We ran r2SCAN on a Ga atom (bonded to 4 O and 1 H; to 5 O without the defect; 2.00 Å from the defect) at an O vacancy holding one H (charge -1; as H on metal; the missing O was bonded to 3 Ga; nearest metals Ga at 1.6 Å, Ga at 2.1 Å, Ga at 2.9 Å, In at 3.1 Å and In at 3.4 Å) in amorphous oxide of In and Ga in the atomic ratio 1:2 (remark: such values missed their lab check; a learned potential made the glass; metals trap two of the electrons, and in HSE06 such forms are almost never as stable as charge +1; includes a lasting rearrangement of the glass) and found that its nuclear quadrupole coupling constant C_Q of ⁷¹Ga is -14.0 MHz and its EFG asymmetry parameter η is 0.40.
When a Ga atom (bonded to 4 O; to 5 O without the defect; 3.40 Å from the defect) at interstitial H (charge -1; as H on metal; nearest metals In at 1.7 Å, Ga at 1.8 Å, Ga at 2.5 Å, Zn at 3.1 Å and Ga at 3.4 Å) in a-InGaZnO (In:Ga:Zn = 1:2:1) is calculated with LAK on r2SCAN geometries (remark: such values missed their lab check; a learned potential made the glass; usually not the lowest form at this charge; includes a lasting rearrangement of the glass), the nuclear quadrupole coupling constant C_Q of ⁷¹Ga is 18.4 MHz.
We ran r2SCAN on a Ga atom (bonded to 4 O; 3.67 Å from the defect) at an O vacancy (charge 0; the missing O was bonded to 4 In; nearest metals In at 1.8 Å, In at 2.1 Å, In at 2.3 Å, In at 2.7 Å and Ga at 3.7 Å) in amorphous oxide of In and Ga in the atomic ratio 2:1 (remark: such values missed their lab check; a learned potential made the glass) and found that its nuclear quadrupole coupling constant C_Q of ⁷¹Ga is 20.8 MHz and its EFG asymmetry parameter η is 0.45.
We ran r2SCAN with semicore states on a Ga atom (bonded to 4 O at 1.82 to 1.86 Å) (the 3rd highest in coupling of 3 such) in a-InGaZnO (In:Ga:Zn = 1:4:1) (defect-free, quenched sample 5) (remark: such values missed their lab check; a learned potential made the glass) and found that its nuclear quadrupole coupling constant C_Q of ⁷¹Ga is 12.7 MHz.
We ran HSE06 on r2SCAN geometries on a Ga atom (bonded to 5 O; 3.06 Å from the defect) at an O vacancy with one H 2.7 Å away (charge -1; as H on metal; the missing O was bonded to 1 In, 1 Ga and 1 Zn; the metals nearest to the vacant site are In at 1.3 Å, Ga at 1.6 Å, Zn at 2.7 Å, In at 3.1 Å and Ga at 3.4 Å) in amorphous InGaZnO4 generated with a cooling rate of 270 K/ps (remark: such values missed their lab check; a learned potential made the glass; metals trap two of the electrons, and in HSE06 such forms are almost never as stable as charge +1) and found that its nuclear quadrupole coupling constant C_Q of ⁷¹Ga is -14.6 MHz.
We ran LAK on r2SCAN geometries on a Ga atom (bonded to 4 O at 1.77 to 1.91 Å) in amorphous oxide of Ga and Zn in the atomic ratio 1:1 (defect-free, quenched sample 8) (remark: such values missed their lab check; a learned potential made the glass) and found that its nuclear quadrupole coupling constant C_Q of ⁷¹Ga is -17.3 MHz.
We ran HSE06 on r2SCAN geometries on a Ga atom (bonded to 4 O; 3.66 Å from the defect) at an O vacancy holding one H (charge -1; as H on metal; the missing O was bonded to 2 In and 2 Ga; nearest metals Ga at 1.6 Å, In at 2.1 Å, Ga at 2.2 Å, In at 2.8 Å and Zn at 3.4 Å) in a-InGaZnO (In:Ga:Zn = 3:2:1) (remark: such values missed their lab check; a learned potential made the glass; it may ionize in a larger cell; metals trap two of the electrons, and in HSE06 such forms are almost never as stable as charge +1) and found that its nuclear quadrupole coupling constant C_Q of ⁷¹Ga is 20.6 MHz.
We ran LAK on r2SCAN geometries on a Ga atom (bonded to 4 O and 1 H; to 4 O without the defect; 1.75 Å from the defect) at an O vacancy with one H 3.6 Å away (charge -1; as H on metal; the missing O was bonded to 2 Ga and 1 Zn; the metals nearest to the vacant site are Ga at 1.5 Å, Ga at 1.6 Å, Zn at 2.1 Å, Ga at 3.2 Å and Ga at 3.2 Å) in amorphous oxide of Ga and Zn in the atomic ratio 2:1 (remark: such values missed their lab check; a learned potential made the glass; metals trap two of the electrons; includes a lasting rearrangement of the glass) and found that its nuclear quadrupole coupling constant C_Q of ⁷¹Ga is -18.8 MHz.
When a Ga atom (with a share of the trapped electrons; neighbours O at 1.89, 1.94 and 1.95 Å; nearest metal Ga at 2.49 Å; 2.39 Å from the defect) at interstitial H (charge -1; as a hydroxyl; nearest metals Ga at 2.4 Å, Ga at 2.5 Å, Ga at 2.6 Å, Ga at 2.6 Å and Ga at 2.9 Å) in amorphous oxide of Ga and Zn in the atomic ratio 5:1 is calculated with r2SCAN (remark: such values missed their lab check; a learned potential made the glass; metals trap two of the electrons; includes a lasting rearrangement of the glass), the nuclear quadrupole coupling constant C_Q of ⁷¹Ga is -28.3 MHz and the EFG asymmetry parameter η is 0.26.
When a Ga atom (bonded to 5 O; 3.22 Å from the defect) at interstitial H (charge -1; as a hydroxyl; nearest metals Ga at 2.5 Å, In at 2.7 Å, Ga at 2.9 Å, In at 2.9 Å and Ga at 3.1 Å) in a-InGaZnO (In:Ga:Zn = 2:3:1) is calculated with LAK on r2SCAN geometries (remark: such values missed their lab check; a learned potential made the glass; metals trap two of the electrons, and in HSE06 such forms are almost never as stable as charge +1), the nuclear quadrupole coupling constant C_Q of ⁷¹Ga is 14.0 MHz.
When a Ga atom (bonded to 5 O; to 4 O without the defect; 2.70 Å from the defect) at interstitial H (charge -1; as a hydroxyl; nearest metals Ga at 2.5 Å, Ga at 2.5 Å, Ga at 2.7 Å, Ga at 2.9 Å and Ga at 3.1 Å) in Ga2O3 (amorphous) is calculated with HSE06 on r2SCAN geometries (remark: such values missed their lab check; a learned potential made the glass; metals trap two of the electrons), the nuclear quadrupole coupling constant C_Q of ⁷¹Ga is -19.7 MHz.
We ran HSE06 on r2SCAN geometries on a Ga atom (bonded to 4 O; 3.61 Å from the defect) at an O vacancy (charge 0; the missing O was bonded to 1 In and 2 Zn; nearest metals Zn at 1.9 Å, Zn at 2.0 Å, Ga at 2.7 Å, In at 2.7 Å and Zn at 3.5 Å) in a-InGaZnO (In:Ga:Zn = 1:1:2) (remark: such values missed their lab check; a learned potential made the glass) and found that its nuclear quadrupole coupling constant C_Q of ⁷¹Ga is 10.0 MHz.
When a Ga atom (bonded to 4 O; 3.24 Å from the defect) at an O vacancy with one H 3.5 Å away (charge -1; as H on metal; the missing O was bonded to 1 In, 1 Ga and 1 Zn; the metals nearest to the vacant site are Zn at 1.7 Å, In at 1.9 Å, In at 2.4 Å, Zn at 3.3 Å and In at 3.4 Å) in amorphous In-Ga-Zn oxide (In:Ga:Zn = 2:1:2) is calculated with HSE06 on r2SCAN geometries (remark: such values missed their lab check; a learned potential made the glass; it may ionize in a larger cell; metals trap two of the electrons, and in HSE06 such forms are almost never as stable as charge +1), the nuclear quadrupole coupling constant C_Q of ⁷¹Ga is -13.4 MHz.
We ran r2SCAN on a Ga atom (bonded to 4 O; to 5 O without the defect; 2.36 Å from the defect) at an O vacancy with one H 3.0 Å away (charge +1; as H on metal; the missing O was bonded to 2 In and 2 Ga; the metals nearest to the vacant site are In at 2.2 Å, Ga at 2.4 Å, Ga at 2.4 Å, In at 2.8 Å and Ga at 3.4 Å) in amorphous oxide of In and Ga in the atomic ratio 1:1 (remark: such values missed their lab check; a learned potential made the glass) and found that its nuclear quadrupole coupling constant C_Q of ⁷¹Ga is -17.6 MHz and its EFG asymmetry parameter η is 0.85.
When a Ga atom (bonded to 4 O; 3.24 Å from the defect) at interstitial H (charge +1; as a hydroxyl; nearest metals Ga at 2.4 Å, Zn at 2.6 Å, Zn at 2.7 Å, In at 2.7 Å and Ga at 3.0 Å) in a-InGaZnO (In:Ga:Zn = 2:1:3) is calculated with LAK on r2SCAN geometries (remark: such values missed their lab check; a learned potential made the glass), the nuclear quadrupole coupling constant C_Q of ⁷¹Ga is -13.5 MHz.
We ran HSE06 on r2SCAN geometries on a Ga atom (with a share of the trapped electrons; neighbours O at 1.90, 1.91 and 1.94 Å; nearest metal Zn at 2.44 Å; 2.34 Å from the defect) at interstitial H (charge -1; as a hydroxyl; nearest metals Ga at 2.3 Å, Ga at 2.5 Å, Ga at 2.5 Å, Zn at 3.0 Å and Zn at 3.5 Å) in amorphous oxide of Ga and Zn in the atomic ratio 1:2 (remark: such values missed their lab check; a learned potential made the glass; metals trap two of the electrons, and in HSE06 such forms are almost never as stable as charge +1) and found that its nuclear quadrupole coupling constant C_Q of ⁷¹Ga is -25.3 MHz and its EFG asymmetry parameter η is 0.32.